Compound; Symmetry; Case; Functional; Remark; Result
2H-aluminium nitride; -; Y(Al) defect, charge +1, spin 1/2, about Cs symmetry, nucleus: N with 4 Al at 1.85 to 1.91 Å, 2.78 Å from the atom with the most spin, mean of 2 alike; PBEsol on HSE06 geometries; -; "¹⁴N isotropic hyperfine coupling constant 1.23 MHz; ¹⁴N anisotropic hyperfine constant b (A∥ = a + 2b) 3.47 MHz; quadrupolar coupling constant C_Q for nitrogen-14 0.15 MHz; spin-up minus spin-down electron count in the atom's Voronoi cell 0.066 electrons"
h-BN; P63/mmc; Mg on B's site next to N on B's site, at the measured lattice, charge 0, spin 1/2, about C1 symmetry, nucleus: N with 1 N at 1.39 Å and 2 B at 1.45 to 1.47 Å, 1.39 Å from the atom with the most spin; HSE06; -; "¹⁴N isotropic hyperfine coupling constant 2.46 MHz; ¹⁴N anisotropic hyperfine constant b (A∥ = a + 2b) 4.08 MHz; quadrupolar coupling constant C_Q for nitrogen-14 5.02 MHz; quadrupolar asymmetry parameter η_Q 0.29; spin-up minus spin-down electron count in the atom's Voronoi cell 0.064 electrons; spin-up minus spin-down s occupation in the atom's PAW sphere 0.001 electrons"
wurtzite gallium mononitride; P63mc; Be(i)–B(Ga), charge +1, spin 1/2, about Cs symmetry, nucleus: N with 1 B at 1.64 Å, 1 Be at 1.80 Å and 3 Ga at 2.04 to 2.11 Å, 1.64 Å from the atom with the most spin, mean of 2 alike; HSE06; this charge is never the stable one; "¹⁴N isotropic hyperfine coupling constant 16.4 MHz; ¹⁴N anisotropic hyperfine constant b (A∥ = a + 2b) 2.93 MHz; quadrupolar coupling constant C_Q for nitrogen-14 1.38 MHz; quadrupolar asymmetry parameter η_Q 0.60; spin-up minus spin-down electron count in the atom's Voronoi cell 0.056 electrons; spin-up minus spin-down s occupation in the atom's PAW sphere 0.005 electrons"
tetragonal germanium oxide; -; N(O)–As(Ge), charge +1, spin 1/2, about Cs symmetry, nucleus: N with 1 As at 1.88 Å and 2 Ge at 1.93 to 1.97 Å, part of the defect and with the most spin; r2SCAN on HSE06 geometries; in a test radical the isotropic part was over 25% off the all-electron value; "¹⁴N isotropic hyperfine coupling constant 61.2 MHz; ¹⁴N anisotropic hyperfine constant b (A∥ = a + 2b) 41.9 MHz"
beta-trisilicon tetranitride; P63/m; Tc(Si) defect, charge +1, spin 1, about Cs symmetry, nucleus: N with 2 Si at 1.76 Å and 1 Tc at 1.92 Å, 1.92 Å from the atom with the most spin; HSE06; -; "¹⁴N isotropic hyperfine coupling constant -1.15 MHz; ¹⁴N anisotropic hyperfine constant b (A∥ = a + 2b) 2.87 MHz; quadrupolar coupling constant C_Q for nitrogen-14 -1.54 MHz; quadrupolar asymmetry parameter η_Q 0.49; spin-up minus spin-down electron count in the atom's Voronoi cell 0.140 electrons; spin-up minus spin-down s occupation in the atom's PAW sphere 0.001 electrons"
rocksalt magnesium monoxide; -; N(O)–N(O), charge +1, spin 1/2, about D2h symmetry, nucleus: N with 1 N at 1.47 Å and 4 Mg at 1.97 to 2.25 Å, part of the defect and with the most spin, mean of 2 alike; PBEsol on HSE06 geometries; this charge is never the stable one; "¹⁴N isotropic hyperfine coupling constant 7.65 MHz; ¹⁴N anisotropic hyperfine constant b (A∥ = a + 2b) 20.6 MHz; quadrupolar coupling constant C_Q for nitrogen-14 -5.33 MHz; spin-up minus spin-down electron count in the atom's Voronoi cell 0.407 electrons"
indium gallium zinc oxide; P2/m; N(O)–N(O), Ga and Zn ordered in rows, charge +1, spin 1/2, on the O site with 2 Ga and 2 Zn at a mean 1.99 Å and the O site with 2 Ga and 2 Zn at a mean 1.99 Å, about C2h symmetry, nucleus: N with 1 N at 1.39 Å, 1 Ga at 1.85 Å and 2 Zn at 2.27 to 2.29 Å, part of the defect and with the most spin, mean of 2 alike; HSE06; -; "¹⁴N isotropic hyperfine coupling constant 16.7 MHz; ¹⁴N anisotropic hyperfine constant b (A∥ = a + 2b) 21.5 MHz; spin-up minus spin-down electron count in the atom's Voronoi cell 0.414 electrons; spin-up minus spin-down s occupation in the atom's PAW sphere 0.011 electrons; spin-up minus spin-down p occupation in the atom's PAW sphere 0.272 electrons"
carbon; Fd-3m; N(C)–Al(C), charge +1, spin 1/2, about Cs symmetry, nucleus: N with 3 C at 1.50 to 1.51 Å and 1 Al at 1.76 Å, part of the defect, 2.9 Å from the atom with the most spin; r2SCAN on HSE06 geometries; "probably depends on the cell's size; in a test radical the isotropic part was over 25% off the all-electron value"; "¹⁴N isotropic hyperfine coupling constant -0.41 MHz; ¹⁴N anisotropic hyperfine constant b (A∥ = a + 2b) 0.30 MHz"
zincblende gallium monophosphide; -; H(i)–N(P), charge 0, spin 1/2, about C3v symmetry, nucleus: N with 1 H at 1.04 Å and 3 Ga at 2.03 Å, part of the defect, 3.16 Å from the atom with the most spin; r2SCAN on HSE06 geometries; in a test radical the isotropic part was over 25% off the all-electron value; "¹⁴N isotropic hyperfine coupling constant 58.1 MHz; ¹⁴N anisotropic hyperfine constant b (A∥ = a + 2b) 4.50 MHz"
α-quartz silicon(IV) oxide; -; N(O)–Hf(Si), charge +1, spin 1, about C1 symmetry, nucleus: N with 1 Si at 1.81 Å and 1 Hf at 2.33 Å, part of the defect and with the most spin; HSE06; -; "¹⁴N isotropic hyperfine coupling constant 22.6 MHz; ¹⁴N anisotropic hyperfine constant b (A∥ = a + 2b) -22.1 MHz; quadrupolar coupling constant C_Q for nitrogen-14 -4.76 MHz; quadrupolar asymmetry parameter η_Q 0.03; spin-up minus spin-down electron count in the atom's Voronoi cell 1.844 electrons; spin-up minus spin-down s occupation in the atom's PAW sphere 0.040 electrons"